Simulation summary

Crystal, System, Functional, Remark, Intrinsic-atomic-orbital (IAO) charge of Zn (ground state) [e]
amorphous Al2O3 on amorphous InGaZn4O7, Zn atom (bonded to 4 O at 1.94 to 2.14 Å; 2.8 Å from the defect's centre; 0.4 Å into the amorphous InGaZn4O7 from the interface) at an O vacancy with added F (charge +1; 1.0 Å into the amorphous InGaZn4O7 from the interface) in a stack, HSE, one small model of the interface; includes a wider rearrangement of the stack, 1.51